DFT results

crystal & symmetry & system & method & remark & result \\
\hline
orthorhombic Al$_4$InP$_2$As$_3$ & Imm2 & Cd$_{\mathrm{Al}}$ defect (site 1 of 4), site fraction 1/12 & MACE-MPA-0 (machine-learned potential) & - & substitution energy 1.06 eV \\
UOS & P4/nmm & (100) surface, 5.6 Å film & r²SCAN & - & net magnetic moment 0.67 μB per atom \\
Mg3Zr2 & R-3m & Cd substituting for Mg (next to 9 Mg and 3 Zr), 16.7% Cd & r²SCAN & - & lattice constant a 3.231 Å; lattice constant c 38.40 Å; mean distance from the doped site to its 12 nearest neighbours 3.171 Å; change in volume per atom -0.803 % \\
cubic GaNiPtRh & F$\bar{4}$3m & - & PBEsol & - & lattice constant a 5.948 Å; density 13.46 g/cm³; mean distance to the nearest neighbour 2.575 Å; shortest distance between two atoms 2.575 Å \\
VCr2Mn3 & P4/mmm & neutral Mn-on-V antisite, 24-atom cell & r²SCAN & doubtful & spin polarisation near the Fermi level 64.35 %; largest spin moment on one atom 2.841 μB \\
tetragonal Ni$_4$CoFe$_5$ & P4/mmm & (110) face, 3.5-Å-thick slab & r2SCAN+rVV10 & - & calculated band gap 0.00 eV \\
Ir2Ni3Pt9Ag2 & I4/mmm & - & PBEsol & doubtful & net magnetic moment 0.16 μB per atom \\
Ba2Bi & I4/mmm & As substituting for Bi, 1 in 10 & PBEsol & - & density of states within about 0.4 eV of the Fermi level 0.712 states/eV per atom \\
monoclinic PdSrF$_5$ & C2/c & Au$_{\mathrm{Pd}}$ defect, 25% Au substitution & PBEsol & - & lattice constant a 9.569 Å; lattice constant b 6.541 Å; lattice constant c 8.606 Å; mean distance from the doped site to its 6 nearest neighbours 2.166 Å; change in volume per atom 2.922 % \\
Rh5Cu & C2/m & (100) surface, 11.9 Å film & r²SCAN & - & surface energy 2.59 J/m² \\
Ca2MnPd3As4 & P-4m2 & Zr substituting for Ca, 1 in 8 & PET-OMat-S (machine-learned potential) & - & substitution energy 1.02 eV \\
rhombohedral PtFe$_3$ & R$\bar{3}$m & - & HSE06 & - & calculated band gap 0.00 eV \\